monoclinic Sn₄Mg₇La₃ (C2/m), (100) face by r²SCAN => work function 3.0 eV
Ag6BiF12 (R-3), (3-1-21) surface by r²SCAN => work function 6.5 eV